Within LAK on r²SCAN geometries, InSb (F-43m) with S on 3.12% of the Sb sites (4.5×10²⁰ cm⁻³) (periodic array of neutral dopants, at the undoped r2SCAN+rVV10 lattice, no spin-orbit coupling) (remark: not checked against measurements; the sampled k-points may miss some valleys) is found to have a Fermi level above the conduction band edge (undoped host with as many electrons in jellium) of 0.859 eV. Within LAK on r²SCAN geometries, Zn$_2$SnO$_4$ (P$_{4122}$) doped with 3.1×10^21 cm^-3 In on Zn sites (12.5% substitution) (charge-neutral periodic doping, site bonded to 4 oxygen atoms, cell fixed to the undoped r2SCAN lattice, dopant site symmetry 2, no spin-orbit interaction) (remark: not checked against measurements; another form is close in energy, and other methods may prefer it) is found to have a Fermi level above the conduction band edge (undoped host with as many electrons in rigid bands) of 1.902 eV and a density of states at the Fermi level (undoped host with as many electrons in rigid bands) of 3.5e+21 per eV per cm³. Within LAK on r²SCAN geometries, InGaZnO4 (R3m) with Nb on 6.25% of the In sites (7.7×10²⁰ cm⁻³) (crystal with Ga and Zn in separate layers, periodic array of neutral dopants, at the undoped r2SCAN lattice, site symmetry 3m, no spin-orbit coupling) (remark: not checked against measurements; another form is close in energy, and other methods may prefer it) is found to have a Fermi level above the conduction band edge (undoped host with as many electrons in jellium) of 0.973 eV. GaN (P63mc) with Cl on 1.39% of the N sites (6.1×10²⁰ cm⁻³) (periodic array of neutral dopants, at the undoped r2SCAN lattice, no spin-orbit coupling) was studied in TASK on r²SCAN geometries (remark: not checked against measurements), where its Fermi level above the conduction band edge equals 1.322 eV. Within DFT (r2SCAN), GaAlAs2 (P-4m2) with Te on 1.56% of the As sites (3.4×10²⁰ cm⁻³) (ordered alloy, periodic array of neutral dopants, at the undoped r2SCAN lattice, no spin-orbit coupling) (remark: not checked against measurements; the sampled k-points may miss some valleys) is found to have a Fermi level above the conduction band edge of 0.349 eV. tellurium-doped AlSb (F-43m) with a dopant concentration of 2.7×10²⁰ atoms/cm³ (1.56% of the antimony replaced) (periodically repeated neutral impurity, at the pure host's r2SCAN+rVV10 lattice constants, SOC not included) was studied in DFT (r2SCAN) (remark: not checked against measurements), where its Fermi level above the conduction band edge equals 0.112 eV. bromine-doped ZnTe (F-43m) with a dopant concentration of 5.6×10²⁰ atoms/cm³ (3.12% of the tellurium replaced) (periodically repeated neutral impurity, at the pure host's r2SCAN+rVV10 lattice constants, SOC not included) was studied in TASK on r²SCAN geometries (remark: not checked against measurements; the sampled k-points may miss some valleys), where its Fermi level above the conduction band edge (undoped host with as many electrons in jellium) equals 0.476 eV. InGaZnO4 (R3m) with Zr on 4% of the In sites (4.9×10²⁰ cm⁻³) (crystal with Ga and Zn in separate layers, periodic array of neutral dopants, at the undoped r2SCAN lattice, no spin-orbit coupling) was studied in TASK on r²SCAN geometries (remark: not checked against measurements), where its Fermi level above the conduction band edge (undoped host with as many electrons in rigid bands) equals 0.714 eV and its density of states at the Fermi level (undoped host with as many electrons in rigid bands) equals 1.2e+21 per eV per cm³. Within LAK on r²SCAN geometries, silicon-doped AlAs (F-43m) with a dopant concentration of 6.8×10²⁰ atoms/cm³ (3.12% of the aluminum replaced) (periodically repeated neutral dopants, lattice constants fixed at the undoped r2SCAN values, no SOC) (remark: not checked against measurements) is found to have a Fermi level above the conduction band edge (undoped host with as many electrons in rigid bands) of 0.301 eV and a density of states at the Fermi level (undoped host with as many electrons in rigid bands) of 3.9e+21 per eV per cm³. Within TASK on r²SCAN geometries, InAlP$_2$, P-4m2 phase, with 3.12% of P replaced by Te (6.8 × 10^20 cm^-3) (ordered alloy, neutral dopants in a periodic supercell, undoped r2SCAN lattice parameters, without SOC) (remark: not checked against measurements; the sampled k-points may miss some valleys) is found to have a Fermi level above the conduction band edge of 0.168 eV. Within DFT (r2SCAN), F_O-doped α-Ga$_2$O$_3$ (R-3c) at 2.08% O-site occupancy (1.3×10^21 cm^-3) (periodically repeated neutral dopants, lattice constants fixed at the undoped r2SCAN values, no SOC) (remark: not checked against measurements) is found to have a Fermi level above the conduction band edge of 1.273 eV. Within DFT (r2SCAN), InGaZnO4 (R3m) with B on 11.1% of the Zn sites (1.4×10²¹ cm⁻³) (crystal with Ga and Zn in separate layers, periodic array of neutral dopants, at the undoped r2SCAN lattice, site symmetry m, no spin-orbit coupling) (remark: not checked against measurements; another form is close in energy, and other methods may prefer it) is found to have a Fermi level above the conduction band edge (undoped host with as many electrons in jellium) of 1.344 eV.